Simulation summary

| crystal | symmetry | method | remark | result |
|---|---|---|---|---|
| monoclinic Zn2Sb2O7 | C2/m | r2SCAN | - | mh* (harmonic average over directions) 2.735 m₀; G_VRH 25.94 GPa; Young's modulus (Voigt–Reuss–Hill average) 70.14 GPa; Poisson's ratio from the Hill-averaged bulk and shear moduli 0.352; speed of sound (longitudinal, polycrystalline) 4.687 km s⁻¹ |
| tetragonal CsRbPdH4 | P-4n2 | optB86b-vdW | doubtful | mh* (harmonic average over directions) 8.126 m₀ |
| LaSH | P63/mmc | WC | - | mh* (harmonic average over directions) 1.047 m₀ |
| trigonal ScGaAlN3 | P-3m1 | LDA | - | mh* (harmonic average over directions) 0.628 m₀ |
| trigonal HfSn4S6Se4 | P3m1 | r²SCAN+D3(BJ) | - | mh* (harmonic average over directions) 0.287 m₀ |
| RbNaZnO2 | C2/m | PBEsol | doubtful | mh* (harmonic average over directions) 1.073 m₀ |
| In3GaTeS3 | Pm | r²SCAN+D3(BJ) | - | mh* (harmonic average over directions) 0.864 m₀ |
| CdGa2S3Se | P1 | r²SCAN+rVV10 | - | mh* (harmonic average over directions) 0.510 m₀ |
| AgCuAl2O4 | P-6m2 | vdW-DF-cx | doubtful | mh* (harmonic average over directions) 7.096 m₀ |
| monoclinic SrAgI2Br | C2 | r2SCAN | - | mh* (harmonic average over directions) 1.824 m₀ |
| orthorhombic Rb2TlKH4 | Cmmm | BEEF-vdW | - | mh* (harmonic average over directions) 1.150 m₀; G_VRH 9.65 GPa; Young's modulus (Voigt–Reuss–Hill average) 23.08 GPa; Poisson's ratio from the Hill-averaged bulk and shear moduli 0.195; speed of sound (longitudinal, polycrystalline) 2.744 km s⁻¹ |
| tetragonal LiZnP | P4/nmm | TASK | - | mh* (harmonic average over directions) 0.373 m₀ |